fluorite calcium difluoride, O-on-F substitution neighboring an Y-on-Ca substitution, charge +1, Cs symmetry, local vibrational mode: the only one; r2SCAN (remark: may lie within the host's longitudinal optical band); harmonic wavenumber: 455 cm-1; harmonic wavenumber (¹⁸O in place of ¹⁶O at the defect's O): 449 cm-1
amorphous oxide of Ga and Zn in the atomic ratio 2:1, Ga atom (neighbours O at 1.86, 1.88, 1.92, 2.01, 2.12 and 2.17 Å; nearest metal Ga at 2.93 Å; 3.55 Å from the defect) at interstitial H (charge +1; as a hydroxyl; nearest metals Ga at 2.4 Å, Ga at 2.5 Å, Zn at 2.5 Å, Ga at 2.6 Å and Ga at 3.4 Å); LAK ΔSCF on r²SCAN geometries (remark: not checked against measurements; a learned potential made the glass; includes a lasting rearrangement of the glass; without the cell's charged background, about 0.2 eV higher per unit of positive charge); core-level Ga 2p binding-energy shift (relative to its element's mean in the defect-free film): -0.47 eV